Calculated properties

According to DFT (PBE), B2P (space group R32, #155) has a magnetic moment of 0.00 μ_B/atom.
According to hybrid DFT (HSE06), Ac2ThSnSe3 (space group Cc, #9) has a calculated bandgap of 0.56 eV.
According to DFT (r2SCAN), LaMnB4C (space group Cmmm, #65) has a magnetic moment of 0.00 μ_B/atom.
According to hybrid DFT (HSE06), KYbLuF6 (space group P-6, #174) has a calculated bandgap of 2.94 eV.
According to DFT (r2SCAN), Sc5Ga3 (space group I4/mcm, #140) (treated as non-magnetic) has a cell volume per atom of 20.2 Å³ per atom.
At the DFT (r2SCAN) level, UB2N (space group R-3m, #166) shows a cell volume per atom of 11.0 Å³ per atom.
According to hybrid DFT (HSE06), Hg(IO3)2 (space group P21) has a calculated min. direct gap of 4.28 eV.
According to r²SCAN+U, B1 LiBr has a magnetic moment of 0.00 μ_B/atom.